First-principles data

PBEsol+SOC gives La1 Ni1 O4 in P$\bar{1}$, no. 2 (+2% uniaxial strain along [001]) a magnetic moment of 0.16 μB per atom.